Simulation summary

[DFT (r2SCAN)] F1 La2 N1 Se1 [Cmme]: formation energy = -2.7 eV atom⁻¹
[DFT (r2SCAN)] Na1 Sc1 Se3 Zn1 [R3m]: formation energy = -1.5 eV atom⁻¹
[DFT (r2SCAN)] BaPd2Cd3 [P6/mmm]: formation energy = -0.5 eV atom⁻¹
[DFT (r2SCAN)] As2 La1 Ni2 [I4/mmm]: formation energy = -0.9 eV atom⁻¹
[DFT (r2SCAN)] Li1 P2 Pa1 [Pbcn]: formation energy = -1.0 eV atom⁻¹
[vdW-DF-cx] zirconium nitride chloride [R-3m]: formation energy = -2.0 eV atom⁻¹
[r2SCAN+rVV10] Cl2 Cs2 F2 Pb1 [I4/mmm]: formation energy = -2.4 eV atom⁻¹
[DFT (r2SCAN)] lanarkite (monobasic lead sulfate): formation energy = -1.5 eV atom⁻¹ [expt.: formation enthalpy = -1182 kJ/mol (lanarkite, 298 K)]
[r2SCAN+D4] Au1 I4 Li1 [P2_1/c]: formation energy = -0.5 eV atom⁻¹
[r2SCAN+rVV10] K3BAs2 [C2/c]: formation energy = -0.4 eV atom⁻¹
[r2SCAN+rVV10] I1 O3 P1 Zn1 [P2_1]: formation energy = -1.8 eV atom⁻¹
[r2SCAN+rVV10] B1 N2 Na3 [P4_2/mnm]: formation energy = -0.6 eV atom⁻¹
[DFT (r2SCAN)] Ag1 In2 Pd3 Ti2 [Pn-3m]: formation energy = -0.5 eV atom⁻¹
[DFT (r2SCAN)] Bi1 O4 Pa1 [R-3m]: formation energy = -2.8 eV atom⁻¹
[DFT (LDA)] Cs1 Ta3 Te3 [P2_1/m]: formation energy = -0.5 eV atom⁻¹
[DFT (r2SCAN)] Ca1 Cd1 O6 Si2 [C2/c]: formation energy = -2.8 eV atom⁻¹